1. amorphous SiO$_{2}$ slab bearing 4.1 OH per square nanometer of surface, band of the bend of OH bonded to Si (mixed with the motion of the slab's own bonds; the higher in wavenumber of 2 such; one mode per cell) at the reacting site before the step O-H* + Si2Cl6 → O-Si(SiCl3)Cl2* + HCl (SiCl3 = trichlorosilyl), 1.5 nm² cell: PBEsol (remark: not checked against measurements; one small patch, and a learned potential made the glass; less sure, as it couples to atoms that were held; rough, from few k-points) IR intensity per cell summed over both in-plane directions 280 km/mol
2. hydroxylated hexagonal La$_{2}$O$_{3}$(0001) surface with 10.0 OH/nm², band of the antisymmetric La-O stretch of O bonded to three La and Si (mixed with the skeletal bend at Si bonded to three C and O; skeletal bend at La bonded to six O; one mode per cell) at the reacting site after the step O-H* + SiMe3(NMe2) → O-SiMe3* + HNMe2, 1.2 nm² cell: r²SCAN+rVV10 (remark: not checked against measurements; one of several forms of this termination; the product may have lower forms; less sure, as it couples to atoms that were held) absolute IR intensity A per cell (E-field perpendicular to the surface) 0.0 km/mol
3. amorphous Si$_{3}$N$_{4}$ with 4.3 NH$_{2}$/nm² and 4.3 NH/nm², band of the symmetric N-H stretch of NH2 bonded to Si (2 modes per cell) at the reacting site before the step N-H* + HfCl4 → N-HfCl3* + HCl, 1.2 nm² cell: PBEsol (remark: not checked against measurements; one small patch, and a learned potential made the glass; rough, from few k-points) IR intensity per cell summed over both in-plane directions 8.8 km/mol
4. amorphous InGaZnO$_{4}$ slab bearing 6.9 OH per square nanometer of surface, band of the O-H stretch of hydrogen-bonded OH bonded to In and Zn (one mode per cell) at the reacting site before the step O-H* + O-SiH2(NHtBu)* → (O)2SiH2* + tBuNH2 (earlier: SiH2(NHtBu)2 binds at O-H and loses NHtBu as tBuNH2), 1.2 nm² cell: PBEsol (remark: not checked against measurements; one small patch, and a learned potential made the glass) absolute IR intensity A per cell (E-field perpendicular to the surface) 5.1 km/mol
5. GaN(10-10), with one NH2 on each top Ga and one H on each top N, band of the Hf-N stretch of NH bonded to Ga and Hf (mixed with the Ga-N stretch of NH bonded to Ga and Hf; one mode per cell) at the reacting site after the step N-H* + HfCl4 → N-HfCl3* + HCl, 1.0 nm² cell: rev-vdW-DF2 (remark: not checked against measurements; the product may have lower forms) absolute IR intensity A per cell (E-field perpendicular to the surface) 50 km/mol
6. hydrogen-terminated silicon (100)-(2×1) with one hydrogen atom at each end of every dimer, band of the Hf-O stretch of O bonded to C and Hf (one mode per cell) at the reacting site after the step Si-H* + Hf(MeCp)2Me(OMe) → Si-Hf(MeCp)2(OMe)* + CH4, 1.2 nm² cell: PBEsol (remark: not checked against measurements; the product may have lower forms) absolute IR intensity A per cell (E-field perpendicular to the surface) 0.0 km/mol
7. clean Ir(111), band of the bend of CH bonded to two C, Ir and Pt (mixed with the rock of CH2 bonded to C and Ir; the 5th highest in wavenumber of 5 such; 3 modes per cell) at the reacting site after the step Pt(MeCp)Me3 → C9H15Pt* + H* (Pt(MeCp)Me3 dissociates at a C-H bond of the ring's methyl), 1.0 nm² cell: PBEsol (remark: not checked against measurements; the product may have lower forms) absolute IR intensity A per cell (E-field perpendicular to the surface) 19 km/mol
8. bare Mo(110), band of the W-F stretch of F bonded to W (one mode per cell) at the reacting site after the step WF6 → WF5* + F*, 1.1 nm² cell: r²SCAN+rVV10 (remark: not checked against measurements; the product may have lower forms) absolute IR intensity A per cell (E-field perpendicular to the surface) 110 km/mol
9. hydroxylated monoclinic HfO2(-111), with 2.3 terminal OH and 2.3 bridging OH per nm², band of the skeletal bend at Si bonded to C, two Cl and two O (one mode per cell) at the reacting site after the step O-H* + Si(nPr)Cl3 → O-Si(nPr)Cl2* + HCl, 1.3 nm² cell: PBEsol (remark: not checked against measurements; the product may have lower forms) absolute IR intensity A per cell (E-field perpendicular to the surface) 0.0 km/mol
10. Ru(0001), with a quarter layer of O in hcp hollows (2×2), band of the in-plane vibration of H bonded to three Ru (the lower in wavenumber of 2 such; one mode per cell) at the reacting site after the step MeOH → OMe* + H* (MeOH dissociates at a bond to H), 1.0 nm² cell: PBEsol (remark: not checked against measurements; the product may have lower forms) absolute IR intensity A per cell (E-field perpendicular to the surface) 0.0 km/mol
11. hydroxyl-covered (0001) face of alpha-Al$_{2}$O$_{3}$ with 15.3 bridged OH groups/nm², band of the bend of OH bonded to two Al (the highest in wavenumber of 3 such; one mode per cell) at the reacting site after the step O-H* + O-MoF5* → (O)2MoF4* + HF (earlier: MoF6 binds at O-H and loses F as HF), 1.4 nm² cell: r²SCAN+rVV10 (remark: not checked against measurements; the product may have lower forms) absolute IR intensity A per cell (E-field perpendicular to the surface) 0.3 km/mol